DFT results

formula, space group, case, theory, remark, result
Au1 Ga1 Se1 Te1, "P-6m2, #187", constrained to the InGaSeTe lattice, rev-vdW-DF2, -, theoretical energy gap 0.00 eV
Cs2 In1 Sb1, "P21/m, #11", +1% uniaxial deformation along [010], DFT-PBEsol, doubtful: the gap is so narrow that the bands may be inverted, electron effective mass m* 0.56 mₑ